compound  symmetry  system  theory  calculated VBM–CBM gap [eV]  lab value
Mg3Sb2 (magnesium antimonide)  P-3m1  -1.5% equibiaxial strain in (0001)  HSEsol  0.71  unstrained Mg3Sb2 (α, P-3m1): band gap 0.82 eV (298 K)